Simulation summary

With B2GP-PLYP-D3(BJ)//ωB97X-D3(BJ), we obtain for gaseous CaI2 (name: calcium diiodide) (remark: not checked against measurements) an ionisation energy (vertical) of 9.07 eV, an adiabatic ionisation potential (AIP) for forming the rearranged cation of 8.49 eV and an electron affinity E(optimized neutral) − E(optimized anion) of 1.26 eV. Calculations on gaseous PH2(SMe) (name: (methanethiolato)phosphine) with ωB97M-V//ωB97X-D3(BJ) (remark: not checked against measurements) yield an ionisation energy (vertical) of 9.21 eV and an AIE of 8.60 eV. With PBE0-D3(BJ)//ωB97X-D3(BJ), we obtain for gaseous GaMe3(NHMe2) (name: (dimethylamine)trimethylgallium) (remark: not checked against measurements) an ionisation energy (vertical) of 8.49 eV and an AIE of 7.55 eV. Calculations on gaseous CuCl(NCMe) (name: (acetonitrile)chlorocopper) with B2GP-PLYP-D3(BJ)//ωB97X-D3(BJ) (remark: not checked against measurements; the double hybrid and the other functionals disagree; an electronic state is unsure) yield an ionisation energy (vertical) of 9.58 eV and an AIE of 9.57 eV. Calculations on gaseous AlCl(NMe3) (name: chloro(trimethylamine)aluminium) with PBE0-D3(BJ)//ωB97X-D3(BJ) (remark: not checked against measurements) yield an ionisation energy (vertical) of 7.24 eV and an AIE of 6.75 eV. With ωB97M-V//ωB97X-D3(BJ), we obtain for gaseous SbFCl (name: chlorofluoroantimony) (remark: not checked against measurements) an ionisation energy (vertical) of 8.58 eV, an AIE of 8.47 eV and an EA (vertical) of 1.45 eV. Calculations on gaseous ZnEt2 (name: diethylzinc (DEZ)) with r²SCAN-D4//ωB97X-D3(BJ) (remark: this method's mean absolute error is over its lab check's limit) yield an ionisation energy (vertical) of 8.28 eV. Calculations on gaseous SiCl3 (name: silicon trichloride) with ωB97M-V//ωB97X-D3(BJ) (remark: not checked against measurements) yield an ionisation energy (vertical) of 9.02 eV, an EA (vertical) of 1.95 eV and an anion vertical electron detachment energy (VEDE) of 3.80 eV. Calculations on gaseous MoO2I2 (name: diiododioxomolybdenum) with ωB97M-V//ωB97X-D3(BJ) (remark: not checked against measurements) yield an ionisation energy (vertical) of 9.96 eV, an AIE of 9.88 eV and an electron affinity E(optimized neutral) − E(optimized anion) of 3.09 eV. With B2GP-PLYP-D3(BJ)//ωB97X-D3(BJ), we obtain for gaseous Ga(EtCp)Me (name: (ethylcyclopentadienyl)(methyl)gallium) (remark: not checked against measurements) an ionisation energy (vertical) of 6.62 eV, an AIE of 5.18 eV, an EA (vertical) of 0.77 eV, an electron affinity (adiabatic, anion rearranged) of 1.64 eV and a vertical detachment energy (VDE) of the structurally rearranged anion of 2.30 eV. Calculations on gaseous Co(CO)(NO)(PF3) (name: carbonyl(nitrosyl)(trifluorophosphine)cobalt) with B2GP-PLYP-D3(BJ)//ωB97X-D3(BJ) (remark: not checked against measurements) yield an ionisation energy (vertical) of 7.87 eV, an AIE of 7.33 eV, an EA (vertical) of 1.18 eV, an electron affinity E(optimized neutral) − E(optimized anion) of 1.95 eV and an anion vertical electron detachment energy (VEDE) of 2.29 eV. With CCSD(T)//ωB97X-D3(BJ), we obtain for gaseous MoH2Cl4 (name: tetrachlorodihydridomolybdenum) (remark: not checked against measurements; the neutral has a lower form) an ionisation energy (vertical) of 10.25 eV, an adiabatic IP (cation fragments into a weakly bound complex) of 7.27 eV, an EA (vertical) of 3.39 eV and an electron affinity (adiabatic, anion rearranged) of 4.00 eV. With B2GP-PLYP-D3(BJ)//ωB97X-D3(BJ), we obtain for gaseous SnEtCl2 (name: dichloro(ethyl)tin) (remark: not checked against measurements) an ionisation energy (vertical) of 8.50 eV, an AIE of 7.65 eV, an EA (vertical) of 2.42 eV, an electron affinity E(optimized neutral) − E(optimized anion) of 3.06 eV and an anion vertical electron detachment energy (VEDE) of 3.43 eV. Calculations on gaseous GaCl(NEt2) (name: chloro(diethylamido)gallium) with B2GP-PLYP-D3(BJ)//ωB97X-D3(BJ) (remark: not checked against measurements) yield an ionisation energy (vertical) of 8.10 eV, an EA (vertical) of 1.54 eV, an electron affinity E(optimized neutral) − E(optimized anion) of 2.29 eV and an anion vertical electron detachment energy (VEDE) of 2.86 eV. With r²SCAN-D4//ωB97X-D3(BJ), we obtain for gaseous SnH2(iPr) (name: dihydrido(isopropyl)tin) (remark: not checked against measurements) an ionisation energy (vertical) of 7.68 eV, an AIE of 7.02 eV, an EA (vertical) of 1.11 eV, an electron affinity E(optimized neutral) − E(optimized anion) of 1.75 eV and an anion vertical electron detachment energy (VEDE) of 2.10 eV. Calculations on gaseous Zr(O)H (name: hydridooxozirconium) with CCSD(T)//ωB97X-D3(BJ) (remark: not checked against measurements) yield an ionisation energy (vertical) of 6.97 eV and an AIE of 6.96 eV. With PBE0-D3(BJ)//ωB97X-D3(BJ), we obtain for gaseous Hf(MeCp)(NMe2) (name: (dimethylamido)(methylcyclopentadienyl)hafnium) (remark: not checked against measurements; a ground state's spin is unsure) an ionisation energy (vertical) of 5.94 eV, an adiabatic ionisation potential (AIP) for forming the rearranged cation of 5.26 eV, an EA (vertical) of 0.27 eV and an electron affinity E(optimized neutral) − E(optimized anion) of 0.32 eV. With PBE0-D3(BJ)//ωB97X-D3(BJ), we obtain for gaseous InCl3(PMe3) (name: trichloro(trimethylphosphine)indium) (remark: not checked against measurements) an ionisation energy (vertical) of 9.56 eV, an adiabatic IP (cation fragments into a weakly bound complex) of 8.74 eV, an electron affinity E(optimized neutral) − E(optimized anion) of 1.32 eV and an anion vertical electron detachment energy (VEDE) of 2.66 eV. Calculations on gaseous AlH(NCO) (name: hydrido(isocyanato)aluminium) with B2GP-PLYP-D3(BJ)//ωB97X-D3(BJ) (remark: not checked against measurements) yield an ionisation energy (vertical) of 8.16 eV, an AIE of 7.26 eV, an EA (vertical) of 1.11 eV, an electron affinity E(optimized neutral) − E(optimized anion) of 1.53 eV and an anion vertical electron detachment energy (VEDE) of 1.90 eV. With PBE0-D3(BJ)//ωB97X-D3(BJ), we obtain for gaseous ZnCl(OH) (name: chloro(hydroxo)zinc) (remark: not checked against measurements) an ionisation energy (vertical) of 10.92 eV, an AIE of 10.93 eV, an electron affinity E(optimized neutral) − E(optimized anion) of 0.71 eV and an anion vertical electron detachment energy (VEDE) of 2.12 eV. Calculations on gaseous BeF (name: beryllium monofluoride) with CCSD(T)//ωB97X-D3(BJ) (remark: not checked against measurements) yield an ionisation energy (vertical) of 9.07 eV, an AIE of 9.01 eV, an EA (vertical) of 1.07 eV, an electron affinity E(optimized neutral) − E(optimized anion) of 1.09 eV and an anion vertical electron detachment energy (VEDE) of 1.14 eV. With PBE0-D3(BJ)//ωB97X-D3(BJ), we obtain for gaseous NiH2 (name: nickel dihydride) (remark: not checked against measurements; a ground state's spin is unsure) an ionisation energy (vertical) of 9.80 eV, an adiabatic ionisation potential (AIP) for forming the rearranged cation of 7.37 eV, an EA (vertical) of 1.19 eV and an electron affinity E(optimized neutral) − E(optimized anion) of 1.70 eV. With B2GP-PLYP-D3(BJ)//ωB97X-D3(BJ), we obtain for gaseous SnOCl (name: chlorooxotin) (remark: not checked against measurements) an ionisation energy (vertical) of 10.29 eV, an adiabatic ionisation potential (AIP) for forming the rearranged cation of 8.66 eV, an EA (vertical) of 3.03 eV, an electron affinity E(optimized neutral) − E(optimized anion) of 3.41 eV and an anion vertical electron detachment energy (VEDE) of 3.81 eV. With r²SCAN-D4//ωB97X-D3(BJ), we obtain for gaseous FeCp(CO) (name: carbonyl(cyclopentadienyl)iron) (remark: not checked against measurements) an ionisation energy (vertical) of 7.54 eV, an EA (vertical) of 0.57 eV, an electron affinity E(optimized neutral) − E(optimized anion) of 0.86 eV and an anion vertical electron detachment energy (VEDE) of 0.99 eV.